DFT results

At the RPBE on rescaled r²SCAN geometries level, cleavage through a sheet of As on Si sites in the (001) plane of MoSi2 in I4/mmm (C11b structure, 2.44 As per nm² or 1 per 4 primitive cells of the plane, neutral cell, cut between atomic planes 1.33 Å apart, with Si outermost on both sides) (remark: not checked against measurements) shows a change in rigid work of separation per As atom relative to the pure crystal of -1.54 eV, a rigid-block cohesive strength estimated at the separation of maximum traction in r2SCAN of 29.4 GPa and a relative change in peak traction compared with the pure crystal, estimated at the r2SCAN peak opening of -8.6 %.